Computed values

SiH2I2* → SiHI2* + H*, Ni/Si-terminated NiSi(111), 1.9 acac nm⁻² precoverage, 1.54 nm² cell, acac: acetylacetonate; harmonic transition-state theory on optB88-vdW//rev-vdW-DF2 (remark: the same calculation in rev-vdW-DF2 missed its lab check on clean surfaces' barriers; a lower path may have been missed; the saddle is mainly another motion than the bond's breaking); log10(kf/s⁻¹) at 200 °C 10.4; log10(kf/s⁻¹) at 300 °C 10.7; log10(kf/s⁻¹) at 400 °C 11.0; log10 of the site-normalized backward rate constant in s⁻¹ at unit coverages, 300 °C 1.5; base-10 logarithm of the reaction probability per incident gas molecule at 300 °C, if not blocked by the layer -0.2
low-cristobalite SiO2(101) surface with 4.9 Cl per 100 Å², etch step (*O)2SiCl2 + HF(g) → (*O)SiCl2F + *OH (HF breaking the Si-O back bond; once the site has reacted with 1 HCl), 1.63 nm² cell; r2SCAN+rVV10 (remark: not checked against measurements); binding energy of the reactant to the surface (negative if bound) -0.28 eV; reaction energy from separated reactants to product 0.19 eV; reaction energy from separated reactants to product at the most favorable site found -0.64 eV
HfF4(100) surface with one added formula unit of HfF4, ligand transfer F* + Hhfac → hfac* + HF, which hands hfac to the added Hf atom (originally bonded to 6 F), 1.52 nm² cell; HSE06-D3(BJ)//r2SCAN+rVV10 (remark: not checked against measurements); E(most strongly bound state found) − E(separated reactants) -1.22 eV
magnesium zinc selenide (MgZn7Se8) (F-43m), Ir substituting for Mg, an ordered alloy; r2SCAN with HSE06 band edges (remark: such peaks were too low in GaN); free-to-bound emission peak (radiative electron capture, initial q = +1) 1.32 eV
amorphous oxide with a metal composition of In:Ga:Zn = 1:4:1, Ga atom (bonded to 4 O; to 5 O without the defect; 3.45 Å from the defect) at an O vacancy (charge +2; the missing O was bonded to 1 In, 1 Ga and 1 Zn; nearest metals Ga at 2.0 Å, Zn at 2.3 Å, In at 2.8 Å, Ga at 3.1 Å and Zn at 3.1 Å); r²SCAN (remark: such values missed their lab check; a learned potential made the glass; includes a lasting rearrangement of the glass); NQCC C_Q for Ga-71 20.7 MHz; quadrupole asymmetry parameter η 0.40
Al2O3 on Si(001), O atom (bonded to 3 Al at 1.72 to 2.02 Å; 2.4 Å from the defect's centre; 2.3 Å into the amorphous Al2O3 from the interface) at an O vacancy (charge 0; 3.8 Å into the amorphous Al2O3 from the interface) in a stack; PBEsol ΔSCF on HSE06 geometries (remark: atoms' shifts narrowly missed their lab check; one small model of the interface; includes a wider rearrangement of the stack); O 1s core-level shift relative to the same atom in the defect-free structure -0.85 eV; initial-state part of the defect-induced O 1s BE shift (same atom, with vs. without the defect) -0.59 eV; core-hole screening contribution to the O 1s shift with respect to the same atom in the absence of the defect -0.26 eV
Mo((CH3)3CN)2 adsorbed on Mo/Si-terminated tetragonal MoSi2(110); rev-vdW-DF2; net Bader charge of the adsorbate -0.85 e; work-function difference between the surface with and without the adsorbate, one adsorbate per 1.61 nm² -0.67 eV; highest harmonic wavenumber of the adsorbate 3011 cm⁻¹
quartz-type germanium dioxide, F substituting for O paired with F substituting for O, charge +1, spin 1/2, about C1 symmetry; DD-PBE0 on HSE06 geometries (remark: this charge is never the stable one); spin population summed over all F atoms 0.10 electrons; spin population summed over all Ge atoms 0.57 electrons; spin population summed over all O atoms 0.33 electrons
H-passivated 4H-SiC(0001), reaction SiH4(g) + H* → SiH3* + H2(g) (exchange with a surface group; the molecule's Si atom gives one of its own H atoms to the leaving group, and takes the surface's) at a surface Si atom, 0.98 nm² cell; RPBE//r2SCAN+rVV10 (remark: not checked against measurements; the path's product lies well above the lowest); reverse reaction barrier relative to the adsorbed product state 0.12 eV
clean (10-10) facet of GaN, ordered monolayer of the sulfonic acid C10H5F17O3S (R-SO3H → RSO3* + H*, R = 1H,1H,2H,2H-perfluorodecyl, H* on a surface anion); optB88-vdW on rev-vdW-DF2 geometries (remark: this kind of calculation missed its lab check); surface density that minimises the energy per adsorbed molecule (2.03, 2.43 and 3.04 compared) 3.04 molecules/nm²
wurtzite zinc oxide, Si substituting for Zn paired with Ag substituting for Zn, charge +1, atom: O with 1 Si at 1.66 Å and 3 Zn at 2.13 to 2.17 Å, 1.7 Å from the defect; r2SCAN ΔSCF (remark: such values missed their lab check); O 1s core-electron binding energy shift (ΔCEBE) relative to the pristine lattice 1.71 eV; O 1s BE shift due to initial-state effects, relative to the perfect lattice 1.35 eV; final-state term of the O 1s CLS (referenced to the defect-free bulk) 0.36 eV
cuprite (cuprous oxide), Na substituting for Cu paired with Cl substituting for O, charge +1; r²SCAN; net Bader charge of one oxygen atom located 2.4 Å from the centre of the defect -1.12 e; net Bader charge of one copper atom located 2.7 Å from the centre of the defect 0.49 e; net Bader charge of one copper atom located 2.9 Å from the centre of the defect 0.51 e; net Bader charge of one oxygen atom located 2.9 Å from the centre of the defect -1.13 e; mean Bader charge on 2 Cu atoms at 3.1 Å from the defect centre 0.53 e; net Bader charge of one oxygen atom located 3.2 Å from the centre of the defect -1.13 e
zinc-blende gallium arsenide (F-43m), Zr substituting for Ga, charge 0, spin 1/2, about D2 symmetry, nucleus: Ga with 4 As at 2.44 to 2.46 Å, 4.06 Å from the atom with the most spin, mean of 4 alike; HSE (remark: the isotropic part lacks core polarization); smallest-magnitude principal value of the ⁶⁹Ga hyperfine tensor 132 MHz; ⁶⁹Ga principal hyperfine coupling constant (second largest in magnitude) 132 MHz; gallium-69 hyperfine parameter along the principal axis of strongest coupling 142 MHz
bare tetragonal SrTiO3(001), SrO-ended, after 2.5 O per nm² were each replaced by 2 Br, 1.21 nm² cell; r2SCAN+rVV10 (remark: a rebuilt layer, which a real surface needn't reach); Q_Bader (mean, before modification) of surface Ti that ends up bonded to 1 added Br 2.32 e; average Bader charge on surface Ti atoms with 1 added Br, after surface modification 2.27 e; average initial length of the Ti–O back bonds left unbroken by the modification, for surface Ti atoms that bond to 1 added Br 1.957 angstrom; mean d(Ti–O) of intact back bonds, post-modification, surface Ti with 1 added Br 1.911 angstrom
α-alumina, C substituting for Al, net spin 1 μB at charge -2 and 2 μB at charge -3; r²SCAN (remark: one charge is never the lowest (negative U); the spin is unsure; such values missed their lab check); free-to-bound emission linewidth at 0 K (hole capture in charge state -3) 0.68 eV
HfZrO4 (Pc), N on O's site next to Sc on Hf's site, polar orthorhombic phase, Hf and Zr in alternate (001) planes, charge +1, spin 1/2, on the O site with 2 Hf and 1 Zr at a mean 2.11 Å, about C1 symmetry, nucleus: Sc with 6 O at 2.00 to 2.27 Å and 1 N at 2.08 Å, part of the defect, 2.08 Å from the atom with the most spin; r2SCAN on HSE06 geometries (remark: not checked against measurements); e²qQ/h of ⁴⁵Sc 24.6 MHz